Simulation summary

* SeOF2 (#11): DFT (LDA) (remark: doubtful: it relaxed to a cell whose proportions differ from the given one's by over 8%) isotropic shear modulus μ (Hill approximation) 11.72 GPa, VRH-averaged elastic modulus E 30.31 GPa, Poisson's ratio (Voigt–Reuss–Hill average) 0.294